Relaxed structures from a DFT study of Be on Al's site at the Al core of the perfect 60° dislocation in AlAs (F-43m)

They can include metastable forms and reference structures, such as a clean host or a free molecule. Learned potentials proposed many of the starting structures, and made any amorphous part.

The host after the guest has left (288 Al and 288 As atoms), relaxed in r2SCAN:
576
Lattice="18.933 -19.7561 -0.9002 22.6942 19.7561 0.4501 0 0 16.0645" pbc="T T T"
As 24.839 -0.426 -0.27
As 23.017 -3.704 -0.021
Al 18.332 -2.866 -0.028
Al 25.322 -2.859 -0.02
As 20.882 -6.983 0.148
Al 23.19 -6.165 0.117
As 16.09 -3.738 0.07
As 30.227 -3.538 0.106
As 20.67 -16.869 0.221
Al 23.047 -16.038 0.214
As 23.204 -13.571 0.236
Al 25.564 -12.782 0.243
As 25.608 -10.294 0.214
Al 27.949 -9.469 0.246
Al 20.948 -9.443 0.216
As 27.932 -6.962 0.173
Al 16.267 -6.179 0.222
Al 30.258 -6.063 0.221
Al 16.203 -15.98 0.277
As 16.31 -13.543 0.338
Al 18.617 -12.719 0.27
As 18.641 -10.268 0.27
Al 14.072 -9.474 0.397
As 14.009 -7.049 0.403
Al 11.622 -3.003 0.433
As 11.117 -0.623 0.357
As 11.785 -10.289 0.525
Al 32.644 -2.832 0.455
Al 9.459 -6.37 0.636
As 40.471 -0.435 0.627
Al 30.305 0.758 0.552
As 7.14 -7.058 0.747
As 32.718 -0.345 0.677
Al 36.198 0.64 0.661
As 9.447 -3.987 0.763
As 36.563 3.013 0.797
Al 5.162 -2.841 0.898
Al 32.193 3.952 0.903
Al 34.493 7.059 0.906
As 32.186 6.349 1.012
As 5.744 -0.427 1.091
Al 8.187 0.342 1.086
Al 1.223 0.454 1.066
As 8.859 2.758 1.136
Al 29.844 10.286 1.127
As 29.987 3.1 1.186
Al 11.364 3.461 1.249
As 11.334 6.008 1.229
Al 27.583 7.096 1.222
As 13.672 9.45 1.237
As 27.54 9.517 1.234
As 25.338 6.177 1.312
Al 13.666 6.929 1.296
As 20.684 9.451 1.334
Al 16.017 10.274 1.308
Al 22.993 10.288 1.31
As 23.045 12.75 1.339
As 16.08 12.766 1.308
Al 25.351 13.611 1.302
As 16.258 2.846 1.425
Al 25.494 3.723 1.358
As 18.417 6.156 1.369
Al 20.729 6.985 1.363
Al 18.44 13.566 1.354
As 18.639 16.038 1.413
As 25.53 16.066 1.381
Al 21.023 16.884 1.424
As 14.417 -0.521 1.525
As 23.24 2.86 1.468
Al 18.57 3.688 1.455
Al 16.663 0.394 1.627
As 21.373 -0.432 1.714
As 28.432 -0.335 1.709
Al 23.644 0.419 1.698
As 19.519 -3.705 2.003
As 26.6 -3.658 2.031
Al 21.8 -2.87 1.959
As 24.395 -6.978 2.142
Al 19.707 -6.158 2.15
Al 14.915 -2.908 2.059
Al 28.923 -2.749 2.052
Al 19.566 -16.024 2.237
Al 22.061 -12.737 2.245
As 22.107 -10.269 2.227
Al 24.437 -9.455 2.214
As 17.425 -6.999 2.231
Al 26.719 -6.137 2.161
As 17.225 -16.884 2.277
As 19.731 -13.565 2.273
As 29.122 -10.332 2.271
Al 17.498 -9.445 2.285
As 31.468 -6.9 2.261
Al 15.207 -12.712 2.368
As 15.21 -10.279 2.394
Al 12.861 -6.257 2.429
Al 33.843 -6.126 2.395
As 12.736 -3.84 2.422
As 33.976 -3.622 2.416
Al 36.42 -2.874 2.501
Al 10.629 -9.529 2.556
As 10.601 -7.127 2.619
Al 39.401 0.447 2.632
As 36.97 -0.432 2.662
Al 33.151 0.78 2.721
Al 6.05 -6.215 2.777
Al 8.442 -3.101 2.808
As 6.129 -3.78 2.883
As 33.227 3.146 2.936
Al 35.54 3.848 2.858
As 35.6 6.26 2.911
Al 31.029 7.096 3.047
As 9.013 -0.73 3.109
As 2.296 -0.408 3.064
Al 4.681 0.444 3.096
As 5.248 2.873 3.119
Al 7.684 3.628 3.142
As 31 9.506 3.11
Al 28.817 3.87 3.179
As 7.79 6.12 3.158
As 28.747 6.291 3.199
Al 10.165 6.898 3.22
Al 12.507 10.324 3.227
As 12.669 2.733 3.287
As 14.889 6.13 3.324
Al 24.185 7.003 3.321
As 17.194 9.449 3.322
As 24.129 9.458 3.311
Al 19.524 10.271 3.342
Al 26.411 10.323 3.252
As 26.438 12.761 3.297
Al 13.133 0.269 3.433
As 26.633 2.904 3.383
Al 14.998 3.643 3.395
As 21.898 6.162 3.376
Al 17.22 6.969 3.364
As 19.588 12.742 3.358
Al 21.92 13.579 3.355
As 22.123 16.041 3.42
Al 24.466 16.918 3.403
As 19.781 2.863 3.485
Al 22.066 3.704 3.458
Al 27.144 0.502 3.634
As 17.89 -0.434 3.679
As 24.891 -0.416 3.728
Al 20.163 0.416 3.68
As 23.025 -3.696 3.998
Al 18.332 -2.866 3.988
Al 25.332 -2.855 3.996
Al 23.193 -6.161 4.135
As 16.09 -3.738 4.087
As 30.335 -3.437 4.137
As 20.671 -16.868 4.236
Al 23.048 -16.034 4.229
As 25.621 -10.28 4.23
Al 20.945 -9.446 4.233
As 20.884 -6.983 4.165
As 27.967 -6.924 4.188
Al 16.267 -6.179 4.24
Al 30.301 -6 4.244
Al 16.15 -16.034 4.303
As 23.209 -13.565 4.252
Al 25.57 -12.772 4.259
Al 18.603 -12.736 4.29
As 18.638 -10.279 4.287
Al 27.964 -9.445 4.261
As 16.296 -13.582 4.359
Al 14.07 -9.473 4.418
As 14.008 -7.048 4.422
Al 11.62 -3.004 4.449
Al 32.854 -2.792 4.442
As 11.117 -0.624 4.373
As 11.781 -10.286 4.548
As 40.467 -0.432 4.626
Al 9.457 -6.372 4.652
Al 35.973 0.461 4.716
As 7.139 -7.063 4.762
As 9.446 -3.988 4.779
As 33.552 -0.375 4.754
As 36.529 2.875 4.826
Al 5.162 -2.841 4.914
Al 34.489 7.063 4.946
Al 32.178 3.951 5.038
As 32.178 6.349 5.039
As 5.748 -0.428 5.105
Al 8.19 0.343 5.102
Al 1.221 0.455 5.072
Al 29.846 10.279 5.14
As 8.861 2.759 5.152
As 29.933 3.121 5.179
As 11.336 6.009 5.246
Al 27.592 7.076 5.217
As 27.544 9.501 5.24
Al 11.366 3.462 5.265
As 25.337 6.184 5.327
Al 13.668 6.931 5.312
As 13.674 9.453 5.253
As 20.683 9.451 5.35
Al 16.017 10.283 5.318
Al 22.991 10.289 5.325
As 16.076 12.778 5.311
Al 25.349 13.614 5.318
As 16.257 2.846 5.439
Al 25.481 3.735 5.387
As 18.417 6.155 5.383
Al 20.727 6.986 5.379
As 23.044 12.75 5.355
Al 18.437 13.577 5.361
As 18.629 16.052 5.41
As 25.531 16.068 5.397
Al 21.018 16.887 5.43
As 14.415 -0.521 5.54
As 23.234 2.861 5.48
Al 18.568 3.688 5.469
Al 16.66 0.394 5.64
As 21.381 -0.43 5.72
As 28.284 -0.371 5.732
Al 23.655 0.422 5.692
As 19.52 -3.705 6.018
As 26.624 -3.653 6.046
Al 21.8 -2.87 5.975
Al 14.914 -2.907 6.075
Al 28.968 -2.766 6.094
Al 30.24 0.928 6.109
As 22.11 -10.268 6.242
Al 24.441 -9.451 6.229
As 17.424 -7.003 6.247
As 24.403 -6.973 6.157
Al 19.706 -6.16 6.166
Al 26.73 -6.133 6.176
As 17.228 -16.894 6.294
Al 19.562 -16.026 6.252
As 19.732 -13.567 6.289
Al 22.062 -12.735 6.261
As 29.125 -10.325 6.286
Al 17.495 -9.45 6.301
As 31.477 -6.893 6.279
Al 15.197 -12.727 6.382
As 15.207 -10.291 6.41
Al 12.86 -6.256 6.446
Al 33.856 -6.139 6.421
As 12.735 -3.839 6.439
As 34.02 -3.652 6.46
Al 36.457 -2.869 6.538
Al 10.628 -9.524 6.578
As 10.6 -7.123 6.637
As 37.048 -0.447 6.673
Al 39.419 0.432 6.652
Al 6.048 -6.216 6.792
Al 8.44 -3.101 6.824
Al 32.649 0.719 6.825
As 6.127 -3.781 6.9
Al 35.532 3.803 6.862
As 35.598 6.226 6.928
As 33.248 3.073 6.994
As 9.011 -0.729 7.126
As 2.299 -0.407 7.071
Al 4.682 0.445 7.107
As 5.25 2.874 7.133
Al 31.033 7.105 7.079
As 30.999 9.514 7.13
Al 7.685 3.631 7.156
Al 28.791 3.913 7.205
As 7.793 6.123 7.173
As 28.741 6.322 7.222
Al 10.167 6.903 7.235
Al 12.509 10.33 7.243
As 12.67 2.734 7.304
As 14.89 6.13 7.34
Al 24.182 7.008 7.339
As 17.194 9.451 7.333
As 24.127 9.461 7.328
Al 26.412 10.319 7.259
As 26.436 12.758 7.31
Al 13.132 0.269 7.45
As 26.621 2.905 7.405
Al 14.999 3.643 7.411
As 21.896 6.163 7.391
Al 17.221 6.97 7.378
Al 19.523 10.276 7.356
As 19.585 12.748 7.368
Al 21.918 13.582 7.369
As 22.119 16.045 7.43
Al 24.462 16.92 7.416
As 19.776 2.864 7.499
Al 22.059 3.704 7.474
As 17.887 -0.436 7.689
Al 20.159 0.416 7.687
Al 27.059 0.488 7.693
As 24.83 -0.432 7.755
As 23.025 -3.702 8.011
Al 18.329 -2.867 8.002
Al 25.335 -2.864 8.012
As 16.088 -3.74 8.102
As 20.678 -16.869 8.248
Al 23.051 -16.033 8.243
As 25.623 -10.278 8.246
Al 20.944 -9.448 8.248
As 20.884 -6.986 8.18
As 27.972 -6.921 8.205
Al 23.193 -6.165 8.15
As 30.359 -3.433 8.168
Al 16.146 -16.042 8.317
As 23.211 -13.564 8.267
Al 25.572 -12.771 8.274
Al 18.6 -12.739 8.304
As 18.637 -10.282 8.302
Al 27.966 -9.442 8.277
Al 16.264 -6.182 8.255
Al 30.309 -5.998 8.262
As 16.296 -13.588 8.373
Al 14.067 -9.479 8.432
As 14.007 -7.053 8.436
As 11.116 -0.623 8.39
Al 11.62 -3.003 8.466
Al 32.895 -2.769 8.471
As 11.78 -10.298 8.562
As 40.507 -0.439 8.637
Al 9.456 -6.369 8.669
As 33.619 -0.38 8.738
Al 35.994 0.437 8.689
As 7.138 -7.059 8.778
As 9.445 -3.986 8.795
As 36.536 2.859 8.839
Al 5.156 -2.84 8.93
Al 32.183 3.937 9.036
Al 34.485 7.047 8.957
As 5.739 -0.426 9.123
Al 8.184 0.343 9.118
Al 1.239 0.452 9.087
As 32.172 6.339 9.066
As 8.859 2.759 9.168
As 29.927 3.106 9.188
Al 27.579 7.093 9.241
Al 29.843 10.283 9.16
Al 11.365 3.462 9.281
As 11.336 6.01 9.261
As 25.331 6.184 9.345
Al 13.668 6.93 9.327
As 13.675 9.451 9.268
As 27.538 9.514 9.255
Al 16.021 10.272 9.336
Al 22.99 10.292 9.344
As 16.087 12.758 9.331
Al 25.346 13.613 9.333
Al 25.47 3.735 9.414
As 18.417 6.159 9.401
Al 20.728 6.989 9.397
As 20.68 9.456 9.367
As 23.038 12.755 9.373
Al 18.444 13.568 9.383
As 18.649 16.035 9.441
As 25.522 16.069 9.415
As 16.26 2.847 9.457
As 23.222 2.862 9.496
Al 18.571 3.69 9.489
Al 21.029 16.886 9.452
As 14.418 -0.52 9.556
As 21.349 -0.438 9.733
As 28.284 -0.374 9.737
Al 16.664 0.394 9.656
Al 23.61 0.421 9.716
As 19.514 -3.711 10.032
Al 21.794 -2.875 9.988
As 26.619 -3.656 10.064
Al 14.915 -2.908 10.091
Al 28.962 -2.766 10.106
Al 30.278 0.888 10.091
Al 24.44 -9.453 10.245
As 24.401 -6.976 10.173
Al 19.702 -6.164 10.18
Al 26.728 -6.136 10.192
As 17.242 -16.894 10.303
Al 19.57 -16.025 10.264
As 19.734 -13.567 10.303
Al 22.063 -12.736 10.275
As 22.11 -10.269 10.258
As 29.124 -10.329 10.301
Al 17.491 -9.455 10.314
As 17.421 -7.007 10.262
As 31.479 -6.902 10.295
Al 15.191 -12.734 10.392
As 15.204 -10.297 10.424
Al 33.861 -6.156 10.434
Al 12.86 -6.256 10.46
As 12.736 -3.839 10.454
As 34.038 -3.682 10.473
Al 10.626 -9.525 10.588
Al 36.465 -2.867 10.556
Al 39.447 0.431 10.649
As 10.6 -7.124 10.65
As 37.102 -0.453 10.651
Al 6.047 -6.213 10.808
Al 8.44 -3.1 10.84
Al 32.684 0.652 10.805
As 6.126 -3.778 10.914
Al 35.51 3.785 10.86
As 35.593 6.212 10.94
As 33.229 3.034 11.005
As 9.011 -0.728 11.142
As 2.291 -0.406 11.102
Al 4.677 0.444 11.13
Al 31.026 7.104 11.096
As 30.996 9.514 11.147
As 5.248 2.873 11.15
Al 7.683 3.629 11.173
Al 28.78 3.918 11.222
As 7.792 6.121 11.188
As 28.731 6.328 11.23
As 12.67 2.734 11.319
Al 10.166 6.9 11.251
As 24.127 9.459 11.345
Al 12.509 10.324 11.257
Al 26.41 10.322 11.28
As 26.435 12.76 11.326
As 26.616 2.888 11.416
Al 15 3.643 11.427
As 14.891 6.13 11.355
As 21.898 6.162 11.41
Al 17.221 6.972 11.399
Al 24.185 7.004 11.362
As 17.192 9.453 11.359
Al 19.522 10.277 11.378
As 19.581 12.75 11.398
Al 21.914 13.585 11.392
Al 24.457 16.92 11.439
Al 13.134 0.269 11.465
As 19.781 2.864 11.52
Al 22.066 3.703 11.501
As 22.112 16.048 11.462
As 17.887 -0.435 11.71
Al 20.159 0.416 11.713
Al 27.021 0.456 11.683
As 24.789 -0.44 11.757
As 23.011 -3.71 12.024
Al 18.33 -2.868 12.019
Al 25.317 -2.868 12.024
As 16.089 -3.74 12.118
As 20.877 -6.99 12.195
As 27.968 -6.928 12.221
Al 23.185 -6.171 12.164
As 30.359 -3.445 12.172
As 20.675 -16.869 12.267
Al 16.16 -16.035 12.319
Al 23.05 -16.035 12.261
As 23.21 -13.566 12.283
Al 25.571 -12.774 12.29
Al 18.603 -12.738 12.317
As 18.635 -10.282 12.317
As 25.621 -10.282 12.261
Al 20.942 -9.45 12.263
Al 27.964 -9.448 12.293
Al 16.265 -6.181 12.27
Al 30.305 -6.006 12.274
As 16.299 -13.584 12.383
Al 14.067 -9.477 12.444
As 11.117 -0.622 12.405
As 14.007 -7.051 12.451
Al 11.62 -3.003 12.481
Al 32.902 -2.809 12.471
As 11.78 -10.293 12.573
Al 9.457 -6.369 12.684
As 33.767 -0.471 12.662
As 40.469 -0.429 12.678
Al 36.065 0.438 12.653
As 7.138 -7.056 12.793
As 9.446 -3.986 12.81
As 36.555 2.861 12.834
Al 5.159 -2.84 12.947
Al 32.157 3.925 13.028
Al 34.477 7.054 12.958
As 5.742 -0.427 13.14
Al 8.186 0.343 13.135
Al 1.221 0.454 13.117
As 32.17 6.334 13.079
As 8.859 2.759 13.184
As 29.881 3.181 13.225
Al 29.842 10.287 13.174
Al 11.365 3.461 13.297
As 11.335 6.008 13.276
Al 13.668 6.928 13.343
Al 27.585 7.085 13.265
As 13.675 9.448 13.284
As 27.54 9.51 13.272
Al 25.504 3.72 13.445
As 18.418 6.156 13.418
As 25.339 6.173 13.364
Al 20.729 6.985 13.414
As 20.683 9.452 13.384
Al 16.017 10.281 13.361
Al 22.992 10.29 13.36
As 16.073 12.775 13.368
As 23.042 12.752 13.389
Al 18.432 13.579 13.41
Al 25.349 13.612 13.351
As 25.528 16.067 13.431
As 16.259 2.847 13.473
As 23.244 2.862 13.521
Al 18.57 3.688 13.506
As 18.621 16.054 13.485
Al 21.01 16.892 13.482
As 14.417 -0.52 13.573
As 28.2 -0.435 13.687
Al 16.663 0.394 13.675
As 21.364 -0.434 13.759
Al 23.632 0.42 13.751
As 19.516 -3.708 14.049
Al 21.796 -2.873 14.006
Al 30.182 0.889 13.96
As 26.583 -3.684 14.073
Al 14.916 -2.907 14.107
Al 28.911 -2.792 14.071
As 24.386 -6.989 14.186
Al 19.704 -6.162 14.196
Al 26.709 -6.156 14.204
As 17.233 -16.885 14.323
Al 19.57 -16.025 14.282
As 19.732 -13.566 14.319
Al 22.061 -12.74 14.291
As 22.104 -10.274 14.273
As 29.121 -10.335 14.318
Al 24.433 -9.463 14.26
Al 17.494 -9.45 14.329
As 17.422 -7.003 14.278
As 31.468 -6.912 14.311
Al 15.196 -12.725 14.4
As 15.206 -10.289 14.437
Al 12.862 -6.255 14.476
Al 33.837 -6.13 14.473
As 12.737 -3.838 14.47
Al 32.615 0.673 14.471
Al 10.63 -9.522 14.603
As 33.958 -3.633 14.558
Al 36.406 -2.872 14.6
As 10.603 -7.121 14.666
As 37.001 -0.434 14.718
Al 39.411 0.444 14.7
Al 6.049 -6.214 14.825
Al 35.512 3.807 14.828
As 6.128 -3.78 14.931
Al 8.442 -3.101 14.856
As 35.595 6.228 14.941
As 33.252 2.999 14.975
As 2.293 -0.407 15.117
Al 4.678 0.444 15.145
Al 31.023 7.117 15.101
As 9.013 -0.729 15.158
As 5.247 2.872 15.168
Al 7.683 3.627 15.189
As 7.79 6.119 15.205
As 31 9.524 15.161
As 12.67 2.733 15.336
Al 28.829 3.935 15.281
As 28.731 6.346 15.27
Al 10.164 6.896 15.266
Al 12.507 10.318 15.272
Al 26.414 10.318 15.297
As 26.438 12.757 15.343
As 26.669 2.871 15.446
Al 14.998 3.642 15.444
As 14.89 6.13 15.373
As 21.9 6.161 15.425
Al 17.22 6.968 15.414
Al 24.188 7.003 15.374
As 17.194 9.449 15.373
As 24.13 9.458 15.36
Al 19.524 10.273 15.392
As 19.587 12.744 15.408
Al 21.919 13.581 15.406
Al 13.133 0.269 15.482
As 19.781 2.863 15.535
Al 22.067 3.701 15.512
As 22.121 16.044 15.472
Al 24.463 16.919 15.453
As 17.89 -0.434 15.728
Al 20.163 0.416 15.732
Al 27.11 0.423 15.717
